FeZn2 [I41/amd], (001) face, 16.3 Å thick film by HSE06 (remark: doubtful: it includes the strain energy of another functional's geometry) => surface energy 1.53 J m-2
CrV [Cmmm], (010) face, 10.4 Å thick film by mBEEF => surface energy 2.91 J m-2
TiW4 [I4/m], (101) face, 8.6 Å thick film by EAM (force field) => surface energy 2.76 J m-2
ordered Mg0.5Cd0.5Te [C2/m], (010) face, 10.5 Å thick film by HSE06 (remark: doubtful: it includes the strain energy of another functional's geometry) => surface energy 0.45 J m-2
BiKTe2 [R-3m], (10-10) face, 6.5 Å thick film by r2SCAN => surface energy 0.52 J m-2
CHfN2Zr2 [I4/mmm], (110) face, 4.6 Å thick film by r²SCAN+D3(BJ) => surface energy 2.09 J m-2
AlSbTeZn [R3m], (11-20) face, 4.3 Å thick film by HSE12 (remark: doubtful: it includes the strain energy of another functional's geometry) => surface energy 0.38 J m-2
Pt3Sn4 [C2/m], (110) face, 8.0 Å thick film by r2SCAN => surface energy 1.05 J m-2
F6K2Ni [Fm-3m], (110) face, 11.4 Å thick film by r2SCAN => surface energy 0.24 J m-2
Ni4Ru [Immm], (010) face, 7.1 Å thick film by BEEF-vdW (remark: doubtful: it includes the strain energy of another functional's geometry) => surface energy 2.35 J m-2
Pd6ZnSi [I4/mmm], (100) surface, 10.1 Å film by vdW-DF2 (remark: doubtful: it includes the strain energy of another functional's geometry) => surface energy 0.71 J m-2
ordered In0.6Ga0.4P0.2As0.8 [Cm], (010) face, 4.2 Å thick film by PBEsol => surface energy 0.50 J m-2
BiGeY [Cmcm], (001) face, 6.2 Å thick film by HSE06 (remark: doubtful: it includes the strain energy of another functional's geometry) => surface energy 0.87 J m-2
Cu3Au-type Ir3Ti, (111) face, 8.9 Å thick film by optB88-vdW => surface energy 2.78 J m-2
CoGa4Sc5 [P4/mmm], (110) face, 6.8 Å thick film by PBEsol => surface energy 1.44 J m-2
SrFeRhAs2 [I-4m2], (100) surface, 6.0 Å film by r²SCAN+rVV10 (remark: doubtful: it includes the strain energy of another functional's geometry) => surface energy 1.12 J m-2
CaClCs2I3 [Immm], (010) face, 12.1 Å thick film by PBEsol => surface energy 0.12 J m-2
Sc6PAs5 [C2/m], (010) surface, 17.1 Å film by PBEsol => surface energy 1.48 J m-2
ScTe4 [P4/mcc], (100) face, 12.6 Å thick film by HSE06 (remark: doubtful: it includes the strain energy of another functional's geometry) => surface energy 0.10 J m-2
Fe2NiPt [R-3m], (10-10) face, 6.8 Å thick film by HSE06 (remark: doubtful: it includes the strain energy of another functional's geometry) => surface energy 1.71 J m-2
Mo4TaTi [Cmmm], (010) face, 4.8 Å thick film by EAM (force field) => surface energy 2.46 J m-2
Ag2CaGeSi [I4mm], (100) face, 8.5 Å thick film by LDA (remark: doubtful: it includes the strain energy of another functional's geometry) => surface energy 1.18 J m-2
Al2Ga3InP6 [C2], (100) face, 17.6 Å thick film by BEEF-vdW (remark: doubtful: it includes the strain energy of another functional's geometry) => surface energy 0.89 J m-2
Cu2SiSeTe2 [Cmc21], (010) surface, 7.0 Å film by MACE-MPA-0 (machine-learned potential) => surface energy 0.07 J m-2
Cs2F5OSb [I4mm], (100) face, 12.6 Å thick film by PBEsol => surface energy 0.11 J m-2
Cl5Cs4Tl [I4], (110) face, 22.7 Å thick film by r2SCAN => surface energy 0.17 J m-2
Ta2Te4Ti [C2/m], (110) face, 3.5 Å thick film by PBEsol => surface energy 0.89 J m-2
Au2Sn [I4/mmm], (101) face, 13.6 Å thick film by SOGGA => surface energy 0.91 J m-2
CuGaIrPd [F-43m], (110) face, 6.3 Å thick film by optB88-vdW (remark: doubtful: it includes the strain energy of another functional's geometry) => surface energy 1.69 J m-2
Al2ScSi [I-4m2], (100) face, 5.8 Å thick film by HISS (remark: doubtful: it includes the strain energy of another functional's geometry) => surface energy 1.33 J m-2
Sr4Cu2Al3 [C2/m], (010) surface, 6.0 Å film by HSE06 (remark: doubtful: it includes the strain energy of another functional's geometry) => surface energy 0.71 J m-2
Al2B2Fe3 [Cmmm], (110) face, 14.2 Å thick film by r2SCAN (remark: doubtful: it includes the strain energy of another functional's geometry) => surface energy 2.85 J m-2